First-principles data

formula & symmetry & system & functional & theoretical minimum vertical band gap [eV] \\
\hline
HfTiO4 & I-4m2 & +1.6% biaxial strain in the (001) plane & GW (G₀W₀@PBE) & 4.261 \\
tetragonal CsAuCl3 perovskite & I4/mmm & +2.4% uniaxial strain along [001], other dimensions held & HSE06@PBE & 1.203 \\